| crystal | system | method | remark | zinc-67 hyperfine interaction along the principal axis of weakest coupling [MHz] | ⁶⁷Zn principal hyperfine coupling constant (intermediate in magnitude) [MHz] | ⁶⁷Zn principal hyperfine coupling constant (largest in magnitude) [MHz] |
|---|---|---|---|---|---|---|
| ZnO | sodium-on-zinc substitution complexed with a copper-on-zinc substitution (Na_Zn–Cu_Zn), charge 0, spin 1, about Cs symmetry, nucleus: Zn with 4 O at 1.95 to 2.04 Å, 3.23 Å from the atom with the most spin, mean of 2 alike | HSE | the isotropic part lacks core polarization | -2.55 | -3.40 | -4.47 |